formula	symmetry	case	theory	remark	net spin moment of the cell [μB]	largest spin moment on one atom [μB]
Cu2In2SiS6	Cc	neutral In vacancy (site 1 of 2), 44-atom cell	DFT (PBEsol)	doubtful	0.319	0.061
Ba3UAgS6	R-3c, rhombohedral	Ta_U center, 1 out of 4	DFT (r2SCAN)	-	3	1.163